{"compound": "tetragonal Ag3 Cr1 Pt4", "space_group": "No. 139", "method": "DFT-PBEsol", "E_f [eV atom⁻¹]": -0.01}
{"compound": "tetragonal Fe1 La1 Si1", "space_group": "No. 129", "system": "+3% biaxial strain in the (100) plane", "method": "r2SCAN+SOC", "mean atomic volume [Å³/atom]": 21.0}
{"compound": "cubic Ag1 Al1 Cu1 Hf1", "space_group": "No. 216", "method": "PET-OMat-S (machine-learned potential)", "min. optical phonon freq. at Γ (imag. as negative) [1/cm]": 118.0}
{"compound": "tetragonal Pd2 Ta3", "space_group": "No. 139", "system": "+3% biaxial strain in the (100) plane, other dimensions held", "method": "PET-OMAD-S (machine-learned potential)", "ΔE vs. the undeformed cell [meV per atom]": 34.98, "mean in-plane stress σ_∥ (positive = tensile) [GPa]": 10.63}
{"compound": "TaCo", "space_group": "Pm-3m", "method": "DFT-PBEsol", "remark": "not the ground state", "elastic tensor component C12 [GPa]": 167.8, "elastic tensor component C44 [GPa]": 69.20, "largest atomic spin magnetic moment [μB]": 1.298, "ν_H": 0.435, "v_L (polycrystal) [km s⁻¹]": 3.748, "aggregate shear-wave velocity V_S [km s⁻¹]": 1.275}
{"compound": "orthorhombic Al6 La1 Ni3 Pt1", "space_group": "No. 38", "method": "DFT-HSE06", "computed energy band gap [eV]": 0.00}
{"compound": "rhombohedral C1 Si1 Ti1 W1", "space_group": "No. 160", "method": "N12-SX", "DOS near E_F (about ±0.2 eV) [states/eV per atom]": 0.566, "mean Fermi velocity ⟨v_F⟩ [10⁵ m/s]": 4.790}
{"compound": "monoclinic Al1 Bi4 In1 Se8", "space_group": "No. 10", "system": "+2% uniaxial strain along [100]", "method": "DFT-HSE06", "computed energy band gap [eV]": 0.00}
{"compound": "HfZr2Ni4As4", "space_group": "Pm", "method": "DFT-r2SCAN", "mean atomic volume [Å³/atom]": 16.0}
{"compound": "tetragonal Ag3 Fe1 Ni12", "space_group": "No. 123", "method": "PBEsol+DMFT", "computed energy band gap [eV]": 0.00}
{"compound": "Ba3SrMg4", "space_group": "P4/mmm", "method": "SevenNet-l3i5 (machine-learned potential)", "incompressibility [GPa]": 16}
{"compound": "orthorhombic sodium metaantimonate", "space_group": "No. 63", "method": "DFT-PBEsol", "remark": "doubtful", "direction-averaged hole mass m_h (harmonic mean) [mₑ]": 1.438}
{"compound": "TiTe2", "system": "sheet", "method": "DFT-r2SCAN", "lattice parameter along the a axis [Å]": 3.792, "average distance from each atom to its closest neighbor [Å]": 2.777, "thickness t measured between outermost atomic centres [Å]": 3.416}
{"compound": "monoclinic Ba1 Gd2 S3", "space_group": "No. 12", "method": "PET-OMat-S (machine-learned potential)", "G_H [GPa]": 37.20, "E_VRH [GPa]": 93.67, "largest normal-mode wavenumber at the simulation cell's Brillouin-zone center [1/cm]": 259.2, "ν_H": 0.259, "v_L (polycrystal) [km s⁻¹]": 4.351, "aggregate shear-wave velocity V_S [km s⁻¹]": 2.482}
{"compound": "Ti3Ir", "space_group": "Immm", "method": "SevenNet-0 (machine-learned potential)", "E_f [eV atom⁻¹]": -0.60}
{"compound": "monoclinic tantalum diarsenide", "space_group": "No. 12", "method": "DFT (LDA)", "mean atomic volume [Å³/atom]": 17.5}
{"compound": "orthorhombic Al1 As1 In1 P1", "space_group": "No. 25", "system": "at 1.5 GPa", "method": "GLLB-SC", "computed E_g (direct) [eV]": 2.252}
{"compound": "orthorhombic As1 Ga6 P5", "space_group": "No. 21", "system": "+1.6% uniaxial strain along [010]", "method": "PET-OMat-S (machine-learned potential)", "mean atomic volume [Å³/atom]": 21.5}
{"compound": "tetragonal Co1 Ga4 Mn3", "space_group": "No. 123", "method": "AM05", "net magnetic moment μ [Bohr magnetons per atom]": 0.91}
{"compound": "monoclinic ordered GaSe0.25S0.75", "space_group": "No. 12", "system": "C2/m order with 50% unlike pairs", "method": "rev-vdW-DF2", "direction-averaged hole mass m_h (harmonic mean) [mₑ]": 0.325, "energy relative to the Cm ordering [meV per atom]": -1.765}
{"compound": "monoclinic Cl2 Hf1 I4 Zr1", "space_group": "No. 5", "system": "+2% biaxial strain in the (001) plane", "method": "r2SCAN+D3(BJ)", "n(589 nm)": 2.106, "imaginary part of the refractive index at 589 nm": 0.054, "n(193 nm)": 2.094, "imaginary part of the refractive index at 193 nm": 0.880}
{"compound": "LiTaIrAl", "space_group": "F-43m", "method": "DFT-PBEsol", "direction-averaged hole mass m_h (harmonic mean) [mₑ]": 0.271, "G_H [GPa]": 106.1, "E_VRH [GPa]": 268.4, "elastic tensor component C11 [GPa]": 278.6, "elastic tensor component C12 [GPa]": 146.2}
{"compound": "triclinic C12H24P2Te2", "space_group": "No. 2", "method": "r2SCAN+D3(BJ)", "average distance from each atom to its closest neighbor [Å]": 1.189, "lattice parameter along the a axis [Å]": 5.555, "lattice constant b [Å]": 5.578, "cell length c [Å]": 13.24, "average distance from the P site to the atoms in its nearest-neighbour shell [Å]": 1.405}
{"compound": "rhombohedral Bi1 P1 Te1 Zn1", "space_group": "No. 166", "system": "on the lattice of YZnPTe", "method": "HSE06+D3(BJ)", "computed E_g (direct) [eV]": 0.869}